Crystal	Symmetry	Case	Theory	Remark	Result
MgCuO2	Cmme	+1.5% uniaxial strain along [010]	DFT (r2SCAN)	-	unit-cell parameter a 5.989 Å; b 8.347 Å; c lattice constant 3.006 Å; ρ_calc 5.297 g/cc; mean nearest-neighbour (NN) spacing 2.021 Å; maximum distance from Cu to its first-shell neighbors 2.087 Å
TiSi2-type RuAl2	-	-	DFT (LDA)	-	atomic volume 13.4 Å³ per atom
PdGa	No. 62	constrained to the PdSn lattice	PET-MAD-S 1.6 (machine-learned potential)	without LO-TO splitting	maximum zone-center phonon frequency (no LO-TO splitting) 144 cm-1
Mn2FePt9	No. 164	-	DFT (r2SCAN)	-	mean density of states in a window of roughly ±0.4 eV centred on EF 0.630 states/eV per atom; spin polarisation in the vicinity of the Fermi level 10.16 %; G_VRH 94.16 GPa; polycrystalline Young's modulus (Hill) 249.3 GPa; C11 380.7 GPa; C12 173.6 GPa
Cd4MgSeTe4	No. 119	-	DFT (PBEsol)	-	formation energy from the elements -0.50 eV/atom
Pt3Ag	No. 187	-	TM	-	formation energy from the elements 0.02 eV/atom
SnSeS	No. 24	-	DFT (PBEsol)	-	highest Γ-point phonon frequency of the simulation cell 326.8 cm-1; ΔE_mix vs. I-42d SnSe2 and I-42d SnS2 1.892 meV atom⁻¹
Mg4S2SeTe	No. 160	-	LDA+U	-	computed bandgap 1.26 eV
Hf5ZrGa3N3	No. 8	-	DFT (r2SCAN)	-	average distance between Hf and its 3 nearest neighbours 2.240 Å; average distance between Zr and its 3 nearest neighbours 2.267 Å
VMoIrCu	No. 47	-	DFT (r2SCAN)	-	λ 0.501; mean free path of electrons at room temperature 5.974 nm
CsBaCl3	No. 127	-	hybrid DFT (HSE06)	-	computed bandgap 6.32 eV
ZrSiC2	No. 186	-	DFT (r2SCAN)	-	θD from elastic constants 475.9 K
RhZnAl4	I41/amd	-	BEEF-vdW	-	formation energy from the elements -0.33 eV/atom
YTi2TaO8	I-4m2	-	DFT (r2SCAN)	-	effective mass of electrons 1.09 m₀
CsKPbF6	No. 149	-	DFT (PBEsol)	-	effective mass of electrons 1.34 m₀
Sn3S2Se2Te2	No. 156	-	rVV10	-	lowest optical-branch frequency at the BZ center (negative for an imaginary mode) 18.17 cm-1